DFT results

Compound  Symmetry  Theory  T_c (isotropic Migdal–Eliashberg) [K]
Li3In2  R-3m  isotropic Eliashberg theory in PBEsol  0.0